DFT results

A Ga atom (bonded to 4 O; 3.73 Å from the defect) at interstitial H (charge +1; as a hydroxyl; nearest metals Ga at 2.3 Å, Ga at 2.4 Å, Zn at 2.5 Å, Zn at 2.6 Å and Ga at 3.1 Å) in amorphous 1:4:1 indium-gallium-zinc oxide was studied in r2SCAN (remark: not checked against measurements; a learned potential made the glass; without the cell's charged background, about 0.2 eV higher per unit of positive charge; with the core hole its sign may differ), where its initial-state ΔBE(Ga 1s) vs. the Ga mean in the defect-free film equals 0.28 eV and its Ga 1s binding energy shift in the initial-state approximation, relative to the same atom without the defect equals 0.03 eV.
A Ga atom (bonded to 4 O; 2.50 Å from the defect) at an O vacancy holding one H (charge -1; as H on metal; the missing O was bonded to 2 Ga and 1 Zn; nearest metals Ga at 1.7 Å, Zn at 2.0 Å, Ga at 2.5 Å, Zn at 3.0 Å and Ga at 3.1 Å) in gallium zinc oxide (amorphous, 2 Ga per 1 Zn) was studied in r2SCAN (remark: not checked against measurements; a learned potential made the glass; metals trap two of the electrons; without the cell's charged background, about 0.2 eV higher per unit of positive charge; with the core hole its sign may differ), where its initial-state ΔBE(Ga 1s) vs. the Ga mean in the defect-free film equals -0.18 eV and its Ga 1s binding energy shift in the initial-state approximation, relative to the same atom without the defect equals -0.52 eV.
Within r2SCAN, a Ga atom (bonded to 5 O; 3.54 Å from the defect) at an O vacancy holding two H (charge 0; as two H on metals; the missing O was bonded to 3 Ga; nearest metals Ga at 1.7 Å, Ga at 1.9 Å, Ga at 2.1 Å, Zn at 2.9 Å and Ga at 3.0 Å) in gallium zinc oxide (amorphous, 5 Ga per 1 Zn) (remark: not checked against measurements; a learned potential made the glass; with the core hole its sign may differ) is found to have an initial-state ΔBE(Ga 1s) vs. the Ga mean in the defect-free film of -0.03 eV and a Ga 1s binding energy shift in the initial-state approximation, relative to the same atom without the defect of 0.03 eV.
Within r2SCAN, a Ga atom (bonded to 4 O; 3.42 Å from the defect) at interstitial H (charge +1; as a hydroxyl; nearest metals Ga at 2.5 Å, Ga at 2.6 Å, In at 2.8 Å, Ga at 2.8 Å and In at 2.9 Å) in indium gallium oxide (amorphous, 1 In per 5 Ga) (remark: not checked against measurements; a learned potential made the glass; without the cell's charged background, about 0.2 eV higher per unit of positive charge; with the core hole its sign may differ) is found to have an initial-state ΔBE(Ga 1s) vs. the Ga mean in the defect-free film of 0.13 eV and a Ga 1s binding energy shift in the initial-state approximation, relative to the same atom without the defect of 0.11 eV.